[r²SCAN+rVV10//rev-vdW-DF2] CH2C(C)C(C)CHCHCC* → CH2C(C)C(C)CHCHC* + C* on Ru(0001) (remark: not checked against measurements): ΔrE for separately adsorbed species = -0.74 eV
[RPBE//r²SCAN+rVV10] bare Mo(110), reaction NMe2* → MeN=CH2* + H* (ligand's decomposition on a metal; following HNMe2 → NMe2* + H), 1.12 nm² cell (remark: not checked against measurements): reaction energy (negative = exothermic) = -0.28 eV, reaction energy into the product at the optimal site identified = -0.68 eV